DFT results

compound, space group, case, functional, remark, result
tetragonal Ti-Nb-Al compound Ti4NbAl11, "P4mm, no. 99", "Zr_Nb center, 1-in-4 replacement", r²SCAN, -, substitution energy E_sub 0.1 eV
tetragonal Y-Zr-Zn compound YZr2Zn(110) slab, "P4mm, no. 99", t_film = 9.3 Å, r2SCAN+SOC, doubtful: it includes the strain energy of another functional's geometry, surface energy per unit area 1.3 J/m^2
cubic La2AuGe (lanthanum gold germanide), "Fm-3m, no. 225", "(110) face, t_film = 10.5 Å", WC, doubtful: it includes the strain energy of another functional's geometry, surface energy per unit area 0.9 J/m^2
beta-SrCN2, R-3m, "(10-10) surface, 6.8 Å film", HISS, -, ionisation energy 6.1 eV
HfTi2C, Cmmm, "(100) surface, 9.2 Å film", HSE06, -, computed band gap Eg 0.0 eV
tetragonal protactinium(IV) chloride(001) slab, "I41/amd, no. 141", t_film = 5.6 Å, PBEsol+SOC, doubtful, electron work function 4.4 eV
MnOF2, P21/c, "(010) surface, 12.3 Å film", PBEsol, -, magnetic moment per atom 1.0 μB/atom
BeP2, P41212, "(001) surface, 12.7 Å film", HSEsol, -, ionisation energy 5.9 eV